Calculated properties

crystal & symmetry & system & functional & remark & highest phonon wavenumber at q = 0 (without LO–TO splitting) [cm-1] \\
\hline
MgLa$_{3}$Y$_{2}$ & P4/mmm & uniaxial strain ∥ [110]: -1.5% & PBEsol & without LO-TO splitting & 198 \\
Cu$_{2}$ZnSnS$_{2}$Te$_{2}$ & Fmm2 & at a pressure of 2 GPa & PBEsol & without LO-TO splitting & 297 \\
ordered Sn$_{0.375}$Si$_{0.625}$ & P-43m & - & vdW-DF-cx & without LO-TO splitting & 420 \\
MnCo$_{3}$Ga$_{4}$ & P4/mmm & uniaxial strain ∥ [001]: +3% & r2SCAN & without LO-TO splitting & 249 \\